A P substitutional on Te paired with an As substitutional on Te in cubic cadmium telluride (charge +2, atom: Cd with 1 P at 2.50 Å and 2 Te at 2.78 to 2.79 Å, 2.5 Å from the defect) was studied in HSE06 ΔSCF on r2SCAN geometries (remark: such values missed their lab check, which had only other elements), where its ΔBE(Cd 3d) vs. defect-free bulk equals 0.75 eV.

A Sn substitutional on Ga paired with a Cd substitutional on Ga in hexagonal gallium(III) nitride (charge 0, atom: Cd with 4 N at 2.16 to 2.21 Å, part of the defect) was studied in HSE06 ΔSCF on r2SCAN geometries (remark: such values missed their lab check, which had only other elements), where its Cd 3d core-level binding energy shift relative to substitutional Cd on the Ga site in charge state -1 equals 0.47 eV.